CoRhNi2Cu2 (P3m1), superlattice with 1/1 periodicity
functional: GGA-PBEsol
formation energy: 0.1 eV/atom